| Crystal | Space group | System | Theory | Remark | Result |
|---|---|---|---|---|---|
| KLaTe2 | R-3m, #166 | barium substituting for potassium | DFT-HSE06 | - | transition level above valence band (+1/0) 2.14 eV; transition level below conduction band (+1/0) 0.06 eV |
| Ca2ZrTiSi2O10 | P-1, #2 | interstitial hydrogen | DFT-HSE06 | further charges may be stable | transition level above valence band (+1/0) 3.94 eV; transition level below conduction band (+1/0) 1.07 eV |
| theta-alumina | C2/m, #12 | magnesium substituting for aluminum complexed with fluorine substituting for oxygen | DFT-HSE06 | - | transition level above valence band (+1/0) 0.15 eV; transition level below conduction band (+1/0) 6.42 eV; transition level above valence band (0/-2) 6.43 eV; transition level below conduction band (0/-2) 0.14 eV |
| TlSbP2Se6 | P2_1, #4 | chlorine substituting for selenium, Wyck. 2a, frac. coords. 0.09 0.7 0.23 | r²SCAN+rVV10 with HSE06 band edges | - | transition level above valence band (+1/-1) 1.12 eV; transition level below conduction band (+1/-1) 0.95 eV |
| ScInO3 | R-3, #148 | nitrogen substituting for oxygen | r²SCAN with HSE06 band edges | further charges may be stable | transition level above valence band (+3/0) 1.52 eV; transition level below conduction band (+3/0) 3.35 eV; transition level above valence band (0/-1) 2.33 eV; transition level below conduction band (0/-1) 2.55 eV |
| GeSi3O8 | P3221 | O vacancy, site 6c at 0.21 0.64 0.8 | DD-RSH-CAM | further charges may be stable | transition level above valence band (+2/0) 4.78 eV; transition level below conduction band (+2/0) 5.18 eV |
| monoclinic gallium oxide | - | magnesium substituting for gallium complexed with indium substituting for gallium | PBE0 | - | transition level above valence band (+1/0) 0.88 eV; transition level above valence band (0/-1) 1.19 eV |
| SrCaZnP2 | Cmc21 | Pm on Ca's site | r²SCAN with HSE06 band edges | 4f levels left out | transition level above valence band (+1/0) 0.97 eV; transition level below conduction band (+1/0) 0.03 eV |